Simulation summary

According to DD-RSH-CAM, Rb3FrTe2 (P-4m2, No. 115) has a calculated max. energy gap near E_F of 3.445 eV and a calculated HOMO-LUMO gap of 3.445 eV.